DFT results

At the HSE06 + spin-orbit coupling level, In0.0625Ga0.9375Sb/InAs0.6875Sb0.3125 on InAs0.6875Sb0.3125(001) shows a computed band gap E$_g$ of InAs$_{0.6875}$Sb$_{0.3125}$ of 0.073 eV.